Formula, Space group, Method, Bandwidth of hyperbolic dispersion [eV], avg. Im ε_inter for λ from 800 to 2500 nm
LaZnGeO, P4/nmm, r²SCAN, 0.71, 5.6